Simulation summary

RPBE-D3//r²SCAN+rVV10 predicts that SiH4 adsorbed on GaN(0001), with OH on three in four of the top Ga atoms and H2O on the rest (coverage 0.95 per nm², intact) (remark: not checked against measurements; the slab has an unscreened polarization field; the surface is metastable, as it has a lower form; at best metastable, as a reacted form is lower in r2SCAN+rVV10) has an adsorption energy (negative if bound) of -0.19 eV.
B2GP-PLYP-D3(BJ)//ωB97X-D3(BJ) predicts that gaseous [LiF]2 (name: lithium fluoride dimer) (remark: not checked against measurements) has a vertical ionization energy of 12.26 eV and an adiabatic ionization energy of 10.58 eV.
PBEsol (partly with r²SCAN force constants) + T-matrix and Boltzmann transport predicts that Fe on Zn's site in ZnInGaO4 (R3m) (ordered model, charge +1, 5 unpaired electrons, no free-carrier scattering, 1e20 defects/cm³, 300 K, relaxation-time approximation) (remark: the same calculation in r2SCAN missed its lab check on dopants that give free carriers; the defect's scattering is probably a little low; leaves out scattering by the defect's spin or reorientation; the real, disordered material conducts heat much less well) has a phonon frequency (below which 50% of the heat is carried) of 1.6 THz and a phonon mean free path (below which 50% of the heat is carried) of 200 nm.
rev-vdW-DF2 gives a single Ti-for-Ru substitution in the uppermost atomic plane of Ru(10-10) (remark: this method missed its lab check on pure metals) a substitution energy (Ti taken from solid Ti, Ru returned to solid Ru) of -1.71 eV and a segregation energy (from the like site 4.6 Å deep, negative if this site is favored) of -0.61 eV.
PBE0-D3(BJ)//ωB97X-D3(BJ) gives the gas-phase ion-pair formation e⁻ + MoCp2F → MoCpF⁺ + Cp⁻ + e⁻ (remark: not checked against measurements) a thermochemical threshold energy at 0 K of 8.13 eV.
r²SCAN+rVV10 gives the reaction Ru(EtCp)2 → C14H17Ru* + H* (by C-H scission; Ru(EtCp)2 = bis(ethylcyclopentadienyl)ruthenium) at a full inhibitor layer of (dimethylamino)trimethylsilane (bound by SiMe3(NMe2) → SiC5H14N* + ½ H2; 2.0 per nm²) on clean Co(0001) surface (cell footprint 1.47 nm²) (remark: not checked against measurements; the inhibitors move aside, over an unknown barrier) a transition-state energy (relative to the separated reactants) of 0.31 eV, an activation barrier (from the adsorbed state) of 1.21 eV, a shift of the transition-state energy by the inhibitor (inhibited less uninhibited surface, each at its best site) of 0.93 eV and a reaction energy (from the separated reactants to the adsorbed products) of -0.32 eV.
PBE0-D3(BJ)//ωB97X-D3(BJ) predicts that the gas-phase dissociative electron attachment e⁻ + HfCp(NH2)3 → Hf(NH2)3 + Cp⁻ (remark: not checked against measurements) has a thermochemical threshold energy at 0 K of 2.47 eV.
r²SCAN predicts that the recoil ejection of SiF from the surface of Si(100)(2×1) with H–Si–Si–H dimers after replacement of H by F to a coverage of 5.1 × 10¹⁴ atoms/cm² (whole SiF group kicked along the outward surface normal, 3 Si–Si bonds to the surface, group's Si atom 1.52 Å below the topmost atom, 1.18 nm² cell, 0 K) has a mean length of its Si-Si bonds to the surface (before the kick) of 2.37 Å, a Si-F bond length within the group (before the kick) of 1.61 Å and a total Bader charge of the group (before the kick) of -0.05 e.
optB88-vdW//rev-vdW-DF2 gives an atomic carbon overlayer on the silicon-terminated (021) face of C49-TiSi2 (unit cell with a < c < b) (1.36 nm² of surface per periodic cell) (remark: not checked against measurements; lies above a mixture of thinner and denser layers in rev-vdW-DF2) a mean formation energy per adsorbate (4.4 per nm², against CH4(g) and H2(g)) of 1.45 eV.
HSE predicts that interstitial B in α-quartz SiO2 (P3221) (in its lowest form at each charge) (remark: not checked against measurements) has a change in formation energy at a hydrostatic volume change of -1.5% (charge +1, Fermi level at the valence band top) of 65 meV, a change in formation energy at a hydrostatic volume change of +1.5% (charge +1, Fermi level at the valence band top) of -59 meV, a change in formation energy at -2% biaxial strain in the (001) plane (charge +1, Fermi level at the valence band top) of 95 meV, a change in formation energy at -1% strain under uniaxial stress along [100] in the most favourable orientation (charge +1, Fermi level at the valence band top) of -21 meV and a change in formation energy at +1% strain under uniaxial stress along [100] in the most favourable orientation (charge +1, Fermi level at the valence band top) of -129 meV.
r²SCAN+rVV10 predicts that the reaction HfCpCl3 → Hf(C5H5)Cl2* + Cl* (with one of the surface's OH pulled off it and onto the Hf, so that the unit has no bond to the surface; HfCpCl3 = trichloro(cyclopentadienyl)hafnium) on native copper oxide modeled as Cu2O(100) with 5.6 bridging OH nm⁻² (cell footprint 1.43 nm²) (remark: not checked against measurements; a product has no bond to the surface, and might desorb) has a reaction energy (from the separated reactants to the adsorbed products) of -1.41 eV.
ωB97M-V/C-PCM//B3LYP-D4 predicts that HF-induced Si–C bond rupture in SiF3-CH(SiH3)2 (a molecular model of SiC or SiCO) in aqueous media (3 added explicit waters, c(etchant) = 1 mol/L, along the associative path) (remark: this method missed its lab check) has a Gibbs energy of the reactant complex relative to the separated reactants (25 °C) of 36.0 kJ/mol, a Gibbs energy of the first transition state relative to the separated reactants (Si-F forms and H transfer, 25 °C) of 39.7 kJ/mol, a Gibbs energy of the intermediate relative to the separated reactants (adduct, 25 °C) of 24.1 kJ/mol, a Gibbs energy of the second transition state relative to the separated reactants (Si-O forms, Si-C breaks and 2 H transfers, 25 °C) of 155.8 kJ/mol and a Gibbs energy of the product complex relative to the separated reactants (25 °C) of -46.9 kJ/mol.